When Ta3Nb8 in C2/m is calculated with r²SCAN, the absorption cross section per unit volume of a small sphere in water from 400 to 700 nm is 14 μm²/μm³ and the absorption cross section per unit volume of a small sphere in water from 700 to 1350 nm is 4.4 μm²/μm³.
When Sr10Al4Si6O in Immm is calculated with r²SCAN, the absorption cross section per unit volume of a small sphere in water from 400 to 700 nm is 14 μm²/μm³ and the absorption cross section per unit volume of a small sphere in water from 700 to 1350 nm is 3.8 μm²/μm³.
We ran r²SCAN on VCoB3 in Cmcm and found that its absorption cross section per unit volume of a small sphere in water from 400 to 700 nm is 13 μm²/μm³ and its absorption cross section per unit volume of a small sphere in water from 700 to 1350 nm is 4.2 μm²/μm³.
We ran r²SCAN on V2AlB6 in P6/mmm and found that its absorption cross section per unit volume of a small sphere in water from 400 to 700 nm is 15 μm²/μm³ and its absorption cross section per unit volume of a small sphere in water from 700 to 1350 nm is 4.0 μm²/μm³.
We ran r²SCAN on Fe3Ni4 in I4/mmm and found that its absorption cross section per unit volume of a small sphere in water from 400 to 700 nm is 14 μm²/μm³ and its absorption cross section per unit volume of a small sphere in water from 700 to 1350 nm is 4.4 μm²/μm³.
When SrCu2In3 in P6/mmm is calculated with r²SCAN, the absorption cross section per unit volume of a small sphere in water from 400 to 700 nm is 18 μm²/μm³ and the absorption cross section per unit volume of a small sphere in water from 700 to 1350 nm is 3.7 μm²/μm³.
When EuYRh2B2N2 in P4mm is calculated with r²SCAN, the absorption cross section per unit volume of a small sphere in water from 400 to 700 nm is 21 μm²/μm³ and the absorption cross section per unit volume of a small sphere in water from 700 to 1350 nm is 8.0 μm²/μm³.
We ran r²SCAN on ScMg2Al in Cmcm and found that its absorption cross section per unit volume of a small sphere in water from 400 to 700 nm is 17 μm²/μm³ and its absorption cross section per unit volume of a small sphere in water from 700 to 1350 nm is 4.2 μm²/μm³.
We ran r²SCAN on MgPt4Ge2 in P42/mnm and found that its absorption cross section per unit volume of a small sphere in water from 400 to 700 nm is 18 μm²/μm³ and its absorption cross section per unit volume of a small sphere in water from 700 to 1350 nm is 6.3 μm²/μm³.
When rock-salt yttrium monobismuthide is calculated with r2SCAN+rVV10, the absorption cross section per unit volume of a small sphere in water from 400 to 700 nm is 12 μm²/μm³ and the absorption cross section per unit volume of a small sphere in water from 700 to 1350 nm is 3.9 μm²/μm³.
We ran r²SCAN on BaNi2Al2 in P4/nmm and found that its absorption cross section per unit volume of a small sphere in water from 400 to 700 nm is 26 μm²/μm³ and its absorption cross section per unit volume of a small sphere in water from 700 to 1350 nm is 6.1 μm²/μm³.
We ran r²SCAN on Hf2Ni9Ge in P4/mmm and found that its absorption cross section per unit volume of a small sphere in water from 400 to 700 nm is 12 μm²/μm³ and its absorption cross section per unit volume of a small sphere in water from 700 to 1350 nm is 2.4 μm²/μm³.